Calculated properties

According to DD-RSH-CAM, interstitial B in MgZn7Se8 [F-43m] (an ordered alloy) (remark: the guest may have taken a host atom's site) has a distance from the B atom to its nearest neighbour, Se (charge +3) of 2.08 Å.